Calculated properties

r²SCAN+rVV10 with HSE06 band edges gives 1L GeSe on a Ta(111) electrode (remark: the sheet didn't stay whole; this method failed a lab check: a barrier's change between two contacts, against spectra) an electron barrier of 1.20 eV and a hole barrier of 0.666 eV.
r²SCAN+rVV10 with HSE06 band edges predicts that a cubic Al(110) contact on tetragonal AgGaS$_2$(101) (remark: this method failed a lab check: a barrier's change between two metals on one substrate) has an electron barrier of 0.843 eV and a hole barrier of 1.43 eV.
r²SCAN with hybrid band edges gives amorphous Y0.5Zr0.5O1.07N0.46 on 4H-SiC (remark: a learned potential made the glass; this method failed a lab check: barrier for electrons) an electron barrier of -0.0960 eV.
r²SCAN with HSE06 band edges predicts that Pd on BP(110) (remark: this method failed a lab check: a barrier's change between two contacts on one III–V crystal; this method failed a lab check: a barrier's change between two nitrides or other such compounds on Si or Ge) has an electron barrier of 1.25 eV and a hole barrier of 0.697 eV.
r²SCAN+rVV10 with HSE06 band edges predicts that Au(001) deposited on rhombohedral perovskite-structured LaAlO$_3$(11−20) has an electron barrier of 1.91 eV.
r²SCAN+rVV10 with HSE06 band edges gives a cubic TmAu(110) contact on cubic CuI(110) (remark: this method failed a lab check: a barrier's change between two metals on one substrate; 4f levels left out) an electron barrier of 1.37 eV and a hole barrier of 1.18 eV.
r²SCAN+rVV10 with HSE06 band edges predicts that a monoclinic MoO$_2$(010) contact on tetragonal Mg$_2$NF(001) (remark: this method failed a lab check: a barrier's change between two metals on one substrate) has an electron barrier of 2.15 eV and a hole barrier of 1.52 eV.
r²SCAN+rVV10 with HSE06 band edges predicts that a cubic Cu(111) contact on orthorhombic Mg$_2$SiO$_4$(100) (remark: this method failed a lab check: a barrier's change between two metals on one substrate) has an electron barrier of 3.47 eV and a hole barrier of 3.31 eV.
r²SCAN+rVV10 with HSE06 band edges gives a cubic Pt(100) contact on monoclinic InGa$_3$N$_4$(010) [wurtzite (11-20)] (remark: this method failed a lab check: a barrier's change between two metals on one substrate) an electron barrier of 0.682 eV and a hole barrier of 1.51 eV.
r²SCAN+rVV10 with HSE06 band edges gives a tetragonal WSi$_2$(001) contact on tetragonal Ga$_2$Te$_5$(101), coincidence cell 3 (remark: this method failed a lab check: a barrier's change between two metals on one substrate) an electron barrier of 0.619 eV and a hole barrier of 0.876 eV.
r²SCAN+rVV10 with HSE06 band edges gives 1L SnSe$_2$ on an Os(10-10) electrode (remark: the sheet didn't stay whole; this method failed a lab check: a barrier's change between two contacts, against spectra) an electron barrier of 0.349 eV and a hole barrier of 1.09 eV.
r²SCAN+rVV10 with HSE06 band edges predicts that a cubic TbTe(100) contact on hexagonal SrAgP(10-14) (remark: this method failed a lab check: a barrier's change between two metals on one substrate; 4f levels left out) has an electron barrier of 0.779 eV and a hole barrier of 0.164 eV.
r²SCAN+rVV10 with HSE06 band edges predicts that Pt(111) on BeO(10−10) (wurtzite structure) has an electron barrier of 6.11 eV.
r²SCAN+rVV10 with HSE06 band edges gives 1L ZrSe$_3$ on a NbS$_2$ electrode (remark: this method failed a lab check: a barrier's change between two contacts, against spectra) an electron barrier of 1.08 eV and a hole barrier of 0.140 eV.
r²SCAN+rVV10 with HSE06 band edges gives a trigonal TiSe$_2$(0001) contact on rhombohedral AlF$_3$(0001) (remark: this method failed a lab check: a barrier's change between two metals on one substrate) an electron barrier of 1.93 eV and a hole barrier of 8.82 eV.
r²SCAN+rVV10 with HSE06 band edges predicts that Cu(001) on Sb2O3(100) (valentinite structure) has an electron barrier of 1.10 eV.
Measurements on Pt on InP find a Schottky barrier for electrons of 0.54 eV ((110) face, 300 K, n-type, chemically etched surface, C-V) and a Schottky barrier for holes of 0.74 eV (p-type). r²SCAN+rVV10 with HSE06 band edges gives Fm-3m Pt(111) on F-43m InP(110), fit 4 (remark: this method failed a lab check: a barrier's change between two metals on one substrate) an electron barrier of -0.0940 eV and a hole barrier of 1.48 eV.
r²SCAN+rVV10 with HSE06 band edges gives a trigonal ZrTe$_2$(0001) contact on orthorhombic Zn$_2$SnO$_4$(101) [spinel (111)] (remark: this method failed a lab check: a barrier's change between two metals on one substrate) an electron barrier of 1.74 eV and a hole barrier of 1.07 eV.
r²SCAN with HSE06 band edges gives Hf$_3$Si$_2$ on Cd$_2$SeTe(001) (remark: this method failed a lab check: a barrier's change between two contacts on one III–V crystal; this method failed a lab check: a barrier's change between two nitrides or other such compounds on Si or Ge) an electron barrier of -0.229 eV and a hole barrier of 1.33 eV.
r²SCAN with HSE06 band edges gives Zr on AlP(001) (remark: this method failed a lab check: a barrier's change between two contacts on one III–V crystal; this method failed a lab check: a barrier's change between two nitrides or other such compounds on Si or Ge) an electron barrier of 0.404 eV and a hole barrier of 1.85 eV.
r²SCAN+rVV10 with HSE06 band edges predicts that a cubic CoSi(100) contact on tetragonal Ca$_4$P$_2$O(001) (remark: this method failed a lab check: a barrier's change between two metals on one substrate) has an electron barrier of 0.698 eV and a hole barrier of 1.34 eV.
r²SCAN with HSE06 band edges gives Tl on Ge(111) an electron barrier of 0.611 eV and a hole barrier of 0.0420 eV.
r²SCAN+rVV10 with HSE06 band edges gives a hexagonal Ti$_2$GaC(0001) contact on hexagonal MoS$_2$(0001) (remark: this method failed a lab check: a barrier's change between two metals on one substrate) an electron barrier of 0.541 eV and a hole barrier of 0.905 eV.
r²SCAN+rVV10 with HSE06 band edges gives 1L MoTe$_2$ on a Sc(10-10) electrode (remark: this method failed a lab check: a barrier's change between two contacts, against spectra) an electron barrier of 0.744 eV and a hole barrier of 0.632 eV.
r²SCAN+rVV10 with HSE06 band edges gives a tetragonal ZrH$_2$(101) contact on orthorhombic Ba$_3$P$_4$(010) (remark: this method failed a lab check: a barrier's change between two metals on one substrate) an electron barrier of 0.205 eV and a hole barrier of 0.865 eV.
r²SCAN+rVV10 with HSE06 band edges predicts that Fm-3m Al(111) on R-3m RbTbSe2(0001) (remark: this method failed a lab check: a barrier's change between two metals on one substrate; 4f levels left out) has an electron barrier of 2.49 eV and a hole barrier of 0.0521 eV.
r²SCAN+rVV10 with HSE06 band edges gives P-421c Pd4S(001) on Pm-3m RbCaF3(100) (remark: this method failed a lab check: a barrier's change between two metals on one substrate) an electron barrier of 3.71 eV and a hole barrier of 5.01 eV.
r²SCAN+rVV10 with HSE06 band edges predicts that a hexagonal Ti(10-10) contact on orthorhombic DyCl$_3$(001) (remark: this method failed a lab check: a barrier's change between two metals on one substrate; 4f levels left out) has an electron barrier of 1.08 eV and a hole barrier of 3.71 eV.
r²SCAN+rVV10 with HSE06 band edges predicts that I4/mmm SrGa4(112) on P63/mmc MoTe2(0001) (remark: this method failed a lab check: a barrier's change between two metals on one substrate) has an electron barrier of 0.256 eV and a hole barrier of 0.952 eV.
r²SCAN+rVV10 with HSE06 band edges gives P63/mmc Nb2GaC(0001) on Pnma SrZrO3(001) (remark: this method failed a lab check: a barrier's change between two metals on one substrate) an electron barrier of 0.714 eV and a hole barrier of 4.59 eV.
Experimentally, Au on CuInS2 has a Schottky barrier for electrons of 0.85 eV (ideality factor 1.25, C/V). r²SCAN+rVV10 with HSE06 band edges predicts that Fm-3m Au(111) on I-42d CuInS2(101) (remark: this method failed a lab check: a barrier's change between two metals on one substrate) has an electron barrier of 0.544 eV and a hole barrier of 0.644 eV.
r²SCAN+rVV10 with HSE06 band edges predicts that a hexagonal NbB$_2$(10-11) contact on cubic MgO(100) (remark: this method failed a lab check: a barrier's change between two metals on one substrate) has an electron barrier of 3.23 eV and a hole barrier of 3.46 eV.